Simulation summary

crystal & space group & system & method & result \\
\hline
Nb$_{2}$RhS$_{6}$ & - & neutral vacant S site (site 1 of 3) in a sheet, simulation box of 45 atoms & r2SCAN+SOC & DOS within ~0.4 eV of E$_{F}$ 0.253 states/eV per atom \\
NbMoS3Se & P1 & Sb substituting for Se, 1 in 6 & r2SCAN+D3(BJ) & a 3.251 angstrom; cell parameter along the b axis 5.695 angstrom; lattice constant c 6.475 angstrom; average of the 3 shortest interatomic distances from the doping site 2.932 angstrom; lattice volume change on a per-atom basis 0.142 % \\
orthorhombic BaGa$_{2}$Se$_{4}$ & #66 & Se-site P (site 1 of 2), 1 of 16 replaced & r2SCAN+D3(BJ) & net spin magnetization integrated over the cell 1 μB; largest local spin magnetic moment μ$_{spin}$ 0.449 μB \\
LuZn12 & C2/m & In substituting for Zn (10-fold site), 1 in 24 & r2SCAN+D3(BJ)-ATM & substitutional energy 0.87 eV \\
(11$\bar{2}$0) rhombohedral FeCo$_{2}$Ni surface & #160 & 4.9 Å thin film & PBEsol & E$_{vac}$ − E$_{F}$ 4.45 eV \\
Pd2NiTe4 & C2/m & (110) surface, 7.6 Å film & PBEsol & DOS within ~0.2 eV of E$_{F}$ 0.464 states/eV per atom \\
(110) monoclinic Hf$_{5}$CN$_{4}$ surface & #12 & 9.1 Å thin film & HSE06 & DOS within ~0.2 eV of E$_{F}$ 0.253 states/eV per atom \\
monoclinic Ga$_{4}$Al$_{2}$P$_{3}$As$_{3}$ & #6 & - & r2SCAN & calculated max. energy gap near E$_{F}$ 1.603 eV; calculated gap between the highest occupied and lowest unoccupied levels 1.603 eV \\